Crystal & Symmetry & Method & States at the Fermi level [per eV per atom] \\
\hline
IrRuCo & Cmcm, No. 63 & r2SCAN meta-GGA & 1.05 \\
ZnPtBa & Pnma, No. 62 & r2SCAN meta-GGA & 0.32 \\
RhNiS$_4$ & P2$_1$/c, No. 14 & r2SCAN meta-GGA & 0.46 \\
Zn$_5$PtZr$_6$ & Immm, No. 71 & r2SCAN meta-GGA & 0.65 \\
ZnAuPd & I4mm, No. 107 & r2SCAN meta-GGA & 0.31 \\
Zn$_3$Au$_5$Y$_4$ & Pm, No. 6 & r2SCAN meta-GGA & 0.57 \\
ZnAg$_2$Ca & Cmcm, No. 63 & r2SCAN meta-GGA & 0.38 \\
Ni$_2$MgY$_3$ & P4/mmm, No. 123 & r2SCAN meta-GGA & 0.76 \\